1. Sc2SiS (R-3m, #166): PBEsol C13 69.81 GPa, C33 153.8 GPa, C44 80.73 GPa, Hill-averaged Poisson ratio 0.316, longitudinal wave velocity of the polycrystalline aggregate 6.445 km/s, v_t (polycrystal) 3.344 km/s